{"compound": "AgZnCo2F8", "space_group": "Cmmm", "method": "HSE", "computed smallest direct gap [eV]": 1.25}
{"compound": "Cu2 La1 O4 Sb2 Te2", "space_group": "I4/mmm, no. 139", "method": "r²SCAN+rVV10", "Fermi-level density of states g(EF) in the presence of SOC [per eV per atom]": 0.18}
{"compound": "Mn3 Ru1", "space_group": "Immm, no. 71", "method": "r²SCAN", "mean atoms-in-molecules (AIM) charge on Mn [e]": 0.35, "mean atoms-in-molecules (AIM) charge on Ru [e]": -1.04}
{"compound": "C6H11N3O6", "space_group": "P-1, no. 2", "method": "HSE", "computed smallest direct gap [eV]": 4.59, "computed band gap with SOC [eV]": 4.50}
{"compound": "Cu1 Hf1 K1 S3", "space_group": "Cmcm, no. 63", "method": "r²SCAN", "dE_g/dP [meV/GPa]": -13.1, "computed volumetric deformation potential of the energy gap [eV]": 0.53, "computed dE_g^dir/d ln V [eV]": 0.09, "bulk modulus [GPa]": 40.6}
{"compound": "Ni1 O6 Pr2 Zr1", "space_group": "P2_1/c, no. 14", "method": "r²SCAN+U", "5d-projected electron count per Pr site in the occupied bands": 1.2, "centroid of the occupied Pr 5d PDOS (E_VBM = 0) [eV]": -2.70, "3d-projected electron count per Ni site in the occupied bands": 8.2, "centroid of the occupied Ni 3d PDOS (E_VBM = 0) [eV]": -2.29, "4d-projected electron count per Zr site in the occupied bands": 1.8, "centroid of the occupied Zr 4d PDOS (E_VBM = 0) [eV]": -3.10}
{"compound": "Na3 Pu1 S6 U2", "space_group": "C2/m, no. 12", "method": "r²SCAN", "mean atoms-in-molecules (AIM) charge on Na [e]": 0.87, "mean atoms-in-molecules (AIM) charge on U [e]": 1.95, "mean atoms-in-molecules (AIM) charge on Pu [e]": 1.71, "mean atoms-in-molecules (AIM) charge on S [e]": -1.37}
{"compound": "C6H6NBr", "space_group": "P21/m", "method": "r²SCAN + SOC", "SOC-corrected r2SCAN band gap [eV]": 3.95}
{"compound": "At1 Cs1 O8 S2", "space_group": "C2/m, no. 12", "method": "r²SCAN", "enthalpy of formation [eV atom⁻¹]": -1.35}
{"compound": "Sm2 Te5", "space_group": "Cmcm, no. 63", "method": "r²SCAN+rVV10", "wavelength at the reflectance minimum [nm]": 530, "reflectance at the dip [%]": 24}
{"compound": "In3 La3 Pd2 Rh1", "space_group": "P-62m, no. 189", "method": "r²SCAN", "resistivity–mean free path product along the worst axis [×10⁻¹⁶ Ω m²]": 20.7}
{"compound": "H3 Sb1 Y2", "space_group": "C2/m, no. 12", "method": "r²SCAN", "enthalpy of formation [eV atom⁻¹]": -0.91}
{"compound": "La2RuAu3Al4", "space_group": "P-4m2", "method": "r²SCAN", "Fermi-level density of states g(EF) in the presence of SOC [per eV per atom]": 0.48}
{"compound": "La8PtSe4S3", "space_group": "R-3m", "method": "r²SCAN+rVV10", "K0 [GPa]": 76}
{"compound": "Ac1 Np1 O6 Y1", "space_group": "P-31c, no. 163", "method": "r²SCAN", "electron DOS mass mde [m_e]": 20, "300 K effective density of conduction-band states NC [cm⁻³]": 2.2e+21, "gap to the next-higher conduction band in the same spin channel [eV]": 0.00, "opposite-spin CB edge relative to the overall CB minimum [eV]": 0.08, "DOS effective mass m*_DOS (holes) [m_e]": 23, "Nv at 300 K [cm⁻³]": 2.7e+21}
{"compound": "Cu1 La1 Se2", "space_group": "P2/m, no. 10", "method": "r²SCAN+rVV10", "splitting of the top two valence bands [eV]": 0.00}
{"compound": "La1 N2 S1 Ta1", "space_group": "P4mm, no. 99", "method": "r²SCAN", "mean Bader atomic volume of lanthanum [Å3]": 19.4, "mean Bader atomic volume of tantalum [Å3]": 11.7, "mean Bader atomic volume of nitrogen [Å3]": 14.8, "mean Bader atomic volume of sulfur [Å3]": 29.4}
{"compound": "Al7 Ba2 Sn1", "space_group": "P-4m2, no. 115", "method": "r²SCAN", "NN Al–Al separation [angstrom]": 2.68, "minimum Al–Sn interatomic distance [angstrom]": 2.78, "minimum Ba–Al interatomic distance [angstrom]": 3.57}
{"compound": "HoCu2Si2", "space_group": "I4/mmm", "method": "r²SCAN", "C11 [GPa]": 227, "C12 [GPa]": 60.4, "C13 [GPa]": 88.7, "C33 [GPa]": 223, "C44 [GPa]": 96.3, "C66 [GPa]": 69.4}
{"compound": "As3 La8 Pt1 Te4", "space_group": "R-3m, no. 166", "method": "r²SCAN+rVV10", "La 5d contribution to N(EF) in states per eV per La atom": 0.60, "La 4f contribution to N(EF) in states per eV per La atom": 0.064, "Pt 5d contribution to N(EF) in states per eV per Pt atom": 0.075, "As 4s contribution to N(EF) in states per eV per As atom": 0.002, "As 4p contribution to N(EF) in states per eV per As atom": 0.058, "Te 5s contribution to N(EF) in states per eV per Te atom": 0.003}
{"compound": "Al4 Ru5 Sn1", "space_group": "P4/mmm, no. 123", "method": "r²SCAN", "G [GPa]": 114, "Young's modulus of elasticity [GPa]": 292, "Poisson ratio": 0.28, "density [g/cm3]": 8.76, "bulk modulus [GPa]": 219, "AU": 0.06}
{"compound": "Co3 Mn3 Si2", "space_group": "R3m, no. 160", "method": "r²SCAN", "3d-projected electron count per Mn site in the occupied bands": 5.8, "EF-referenced center of mass of the occupied Mn 3d partial DOS [eV]": -2.87, "3d-projected electron count per Co site in the occupied bands": 7.9, "EF-referenced center of mass of the occupied Co 3d partial DOS [eV]": -2.58, "3p-projected electron count per Si site in the occupied bands": 3.3, "EF-referenced center of mass of the occupied Si 3p partial DOS [eV]": -4.88}
{"compound": "Hf2Rh3In", "space_group": "P4/mmm", "method": "r²SCAN", "unscreened plasma frequency [eV]": 4.63, "root-mean-square Fermi velocity [×10⁵ m/s]": 5.07, "bulk resistivity × electron mean free path [×10⁻¹⁶ Ω m²]": 12.3, "min. plasma freq. [eV]": 1.77, "ωp,max [eV]": 5.53, "resistivity × MFP along the best axis [×10⁻¹⁶ Ω m²]": 8.73}
{"compound": "Ba1 Cu2 Se2", "space_group": "P-3m1, no. 164", "method": "r²SCAN", "Vzz(Ba) [×10²¹ V/m²]": -6.92, "ηQ(Ba)": 0.00, "Ba quadrupolar coupling constant CQ (absolute value) [MHz]": 39.5, "Ba NQR frequency ν_NQR (highest line) [MHz]": 19.7, "Vzz(Cu) [×10²¹ V/m²]": 1.49, "ηQ(Cu)": 0.00}
{"compound": "Cl6 Cs1 Mo1 Tl1", "space_group": "P312, no. 149", "method": "r²SCAN+U+rVV10", "5p-projected electron count per Cs site in the occupied bands": 6.0, "centroid of the occupied Cs 5p PDOS (E_VBM = 0) [eV]": -7.05, "6s-projected electron count per Tl site in the occupied bands": 1.9, "centroid of the occupied Tl 6s PDOS (E_VBM = 0) [eV]": -3.32, "6p-projected electron count per Tl site in the occupied bands": 0.7, "4d-projected electron count per Mo site in the occupied bands": 4.4}
{"compound": "Eu3MnAlS7", "space_group": "P63", "method": "r²SCAN", "5d-projected electron count per Eu site in the occupied bands": 1.6, "4f-projected electron count per Eu site in the occupied bands": 6.6, "EF-referenced center of mass of the occupied Eu 4f partial DOS [eV]": -0.61, "3d-projected electron count per Mn site in the occupied bands": 5.2, "EF-referenced center of mass of the occupied Mn 3d partial DOS [eV]": -3.80, "3p-projected electron count per Al site in the occupied bands": 1.6}
{"compound": "Al2 Ba3 In3", "space_group": "Cmcm, no. 63", "method": "r²SCAN", "mean Bader atomic volume of barium [Å3]": 31.1, "mean Bader atomic volume of indium [Å3]": 38.7, "mean Bader atomic volume of aluminum [Å3]": 27.0}
{"compound": "Na3Sc(BO3)2", "space_group": "P21/c", "method": "r²SCAN", "effective mass mn* for electrons 12° away from the c axis [m_e]": 0.44, "me*[010] [m_e]": 0.82, "electron effective mass at 12° from the normal to the bc plane [m_e]": 0.86}
{"compound": "Au2 In5 Y4", "space_group": "P2/m, no. 10", "method": "r²SCAN", "K0 [GPa]": 68}
{"compound": "MnNb3O6", "space_group": "C2/m", "method": "r²SCAN+U", "dE_g/dP [meV/GPa]": -4.6, "computed volumetric deformation potential of the energy gap [eV]": 0.89, "computed dE_g^dir/d ln V [eV]": 3.02, "logarithmic volume derivative of the magnetic moment": 0.31, "bulk modulus [GPa]": 193}
{"compound": "K1 O4 Sb2 Tl1", "space_group": "C2, no. 5", "method": "r²SCAN", "computed smallest direct gap [eV]": 2.44, "computed band gap with SOC [eV]": 2.12}
{"compound": "Cm6ZrO12", "space_group": "R-3, no. 148", "method": "r²SCAN", "average Bader charge of Cm [e]": 2.19, "mean atoms-in-molecules (AIM) charge on Zr [e]": 2.67, "mean atoms-in-molecules (AIM) charge on O [e]": -1.32}